First-principles data

Within r2SCAN+rVV10, Hf0.5Zr0.5O2 (Pca2₁) ((011) film, 0% epitaxial strain, one Hf16Zr16O64 SQS supercell) is found to have an effective CN of Hf of 6.8, an average bond length of Hf of 2.134 angstrom, an effective CN of Zr of 6.8, an average bond length of Zr of 2.146 angstrom, an effective CN of O of 3.4 and an average bond length of O of 2.138 angstrom.

Within r2SCAN+rVV10, rutile TiO2 with 1 Hf for Ti in 8 formula units ((101) film clamped to the lattice of SnO2, space group P1) (remark: not checked against measurements; for one orientation of the dopants) is found to have an effective coordination number (ECN) of hafnium of 6, a maximum displacement d_max of Hf from its ideal site of 0.03 angstrom and a maximum displacement d_max of O from its ideal site of 0.14 angstrom.

polar Pca2₁ Hf0.5Zr0.5O2 with anion-site N at 3.12% and charge-compensating O vacancies at 1.56% of the O sites (0 GPa, Hf16Zr16O61N2 quasirandom supercell, single configuration) was studied in r2SCAN+rVV10, where its effective CN of Hf equals 6.7, its average bond length of Hf equals 2.134 angstrom, its effective CN of Zr equals 6.6, its average bond length of Zr equals 2.144 angstrom, its effective CN of O equals 3.4 and its average bond length of O equals 2.138 angstrom.

monoclinic P21/c Hf0.75Zr0.25O2 (0 GPa, Hf24Zr8O64 quasirandom supercell, single configuration) was studied in r2SCAN+rVV10, where its effective CN of Hf equals 6.7, its average bond length of Hf equals 2.127 angstrom, its effective CN of Zr equals 6.7, its average bond length of Zr equals 2.139 angstrom, its effective CN of O equals 3.4 and its average bond length of O equals 2.131 angstrom.